DFT results

With r2SCAN+rVV10, we obtain for cadmium gallium tin arsenide (CdGa2SnAs4) in I-42m, No. 121 (T/K = 600) a median free path ℓ of the phonons that carry heat of 77 nm, a median group speed of heat-conducting phonon modes of 2.3 km s⁻¹ and a median lifetime of the phonons responsible for heat conduction of 34 ps.

With r²SCAN, we obtain for CaFe2O4-type BaLa2O4 an elastic compliance S11 at 0 K of 11.8 1/TPa, an elastic compliance S22 at 0 K of 6.97 1/TPa, an elastic compliance S33 at 0 K of 8.73 1/TPa, an elastic compliance S12 at 0 K of -3.14 1/TPa, an elastic compliance S13 at 0 K of -1.81 1/TPa and an elastic compliance S23 at 0 K of -2.75 1/TPa.

With r2SCAN and r2SCAN+rVV10, we obtain for potassium mercury tin selenide (K2HgSnSe4) in I-42m, No. 121 (remark: signs depend on the cell's orientation) an ionic part of the EO coefficient r63 of -0.55 pm/V and an ionic part of the EO coefficient r41 of -0.04 pm/V.

Calculations on strontium nickel nitride (SrNiN3) in C2/m, No. 12 with HSE06 yield a high-frequency dielectric constant ε∞ of 5.88, a refractive index of 2.43, a birefringence of 1.268, a below-bandgap Fresnel reflectance of 0.173 and an electronic polarizability αe of 12.5 Å³ per formula unit.